First-principles data

* FeCo2Rh [No. 119]: v2-sregTM magnetic moment 1.72 μB/atom
* Pt7Co [No. 139]: LDA (remark: not the ground state) magnetic moment 0.00 μB/atom
* GdZn2Ge2 [No. 139]: r2SCAN magnetic moment 1.42 μB/atom
* UFeGa5 [P4/mmm], +1% uniaxial strain along [110]: PBEsol magnetic moment 0.16 μB/atom
* FeNi5 [No. 123], (001) plane strained biaxially by +1%: EV93 magnetic moment 0.97 μB/atom
* Mn3Cu3Se8 [No. 166], 120° spin structure: WC magnetic moment 0.00 μB/atom
* ScMnPd4 [No. 216]: PBEsol magnetic moment 0.79 μB/atom
* Ti2SiCrC4 [P3m1], on the lattice of Ti2SiMoC4: PBEsol magnetic moment 0.23 μB/atom
* CrFe2Ru [No. 99]: r2SCAN (remark: not the ground state) magnetic moment 1.44 μB/atom
* BaCrS2 [No. 129], (001) plane strained biaxially by -1.5%: WC magnetic moment 0.98 μB/atom
* VSn2PtSe8 [No. 156], +0.8% uniaxial deformation along [0001]: r²SCAN+rVV10 magnetic moment 0.10 μB/atom
* VPtS4 [No. 8], uud state: r²SCAN+D3(BJ) magnetic moment 0.06 μB/atom